Within HSE06, Nb replacing Al ($\mathrm{Nb_{Al}}$) in ordered AlSb$_{0.5}$As$_{0.5}$ in P$\bar{4}$m2, #115 (chemically ordered alloy) is found to have a Nb–As nearest-neighbour bond length for charge +1 of 2.52 Å, a niobium displacement from the lattice site in the +1 charge state of 0.21 Å, a Nb–As nearest-neighbour bond length for charge 0 of 2.56 Å and a niobium displacement from the lattice site in the 0 charge state of 0.14 Å.